First-principles data

1. LiSrN in I4mm: DFT (LDA) atomic volume 15 A^3/atom
2. AgCsH4N2 in Pm: DFT (PBEsol) lowest zone-center optical phonon frequency (negative if imaginary) -573.5 cm⁻¹, average ε∞ 4.040, directionally averaged long-wavelength refractive index 2.010
3. PbMg2SiP4 in I-4: TASK electron effective mass m* 0.37 m₀
4. BaMgTe2 in P4/mmm: WC (remark: doubtful: the cell and its end members may not have kept one structure) mixing enthalpy with respect to Fm-3m BaTe and Fm-3m MgTe 217.0 meV per atom
5. La2K2SSe3 in P3m1: OFR2 (remark: doubtful) directionally averaged hole effective mass (harmonic mean) 1.282 m₀
6. HgCd3S2Se2 in R3m: PET-OMat-S (machine-learned potential) (remark: without LO-TO splitting) ω_max(Γ) 262 cm⁻¹
7. Mg5Se2Te3 in I-4m2: vdW-DF-C09 Hill shear modulus 13.50 GPa, Hill Young's modulus EH 36.46 GPa, elastic stiffness c11 62.84 GPa, elastic stiffness c12 25.90 GPa, elastic stiffness c13 35.52 GPa
8. YInSc3N5 in R3m: MS1 atomic volume 12 A^3/atom
9. VTa5 in P4/mmm, +1.5% [110] uniaxial strain: DFT (r2SCAN) (remark: without LO-TO splitting) ω_max(Γ) 212 cm⁻¹
10. SiSeSF5 in Cm: MS-B86bl (remark: doubtful: it includes the strain energy of another functional's geometry) mixing enthalpy with respect to C2/m SiSe2F5 and C2/m SiS2F5 -11.30 meV per atom
11. AlGaInSb3 in Imm2: PET-OMAD-S+D3(BJ) (machine-learned potential) mean phonon thermal conductivity κph at a temperature of 300 K 9.735 W/(m·K), directionally averaged lattice thermal conductivity at 300 K without isotope scattering 9.805 W/(m·K)
12. InCuTi4N2 in P-6m2: rev-vdW-DF2 near-Fermi-level density of states (DOS, window half-width ≈ 0.2 eV) 0.654 states/eV per atom
13. HfRb2Cl4Br2 in I4/m: PET-OMat-S+D3(BJ) (machine-learned potential) Hill shear modulus 5.58 GPa, Hill Young's modulus EH 14.66 GPa, elastic stiffness c11 23.13 GPa, elastic stiffness c12 6.49 GPa, elastic stiffness c13 10.28 GPa, elastic stiffness c33 17.68 GPa
14. AlIn3Se6 in R3, under biaxial strain of -1.5% in the (0001) plane: DFT (PBEsol) near-Fermi-level density of states (DOS, window half-width ≈ 0.2 eV) 0.103 states/eV per atom, strain energy 4.545 meV per atom, average in-plane stress (tensile positive) -2.051 GPa
15. CuTiZr2 in P4/mmm, under biaxial strain of +1% in the (100) plane: PBEsol+DMFT maximum dynamically screened moment of a d shell in the paramagnetic state 0.091 μB, maximum short-time (τ = 0) d-shell moment 1.638 μB, m*/m_band 1.046
16. Al3NiRu2 in P-3m1, at 5 GPa: revTPSS near-Fermi-level density of states (DOS, window half-width ≈ 0.2 eV) 0.224 states/eV per atom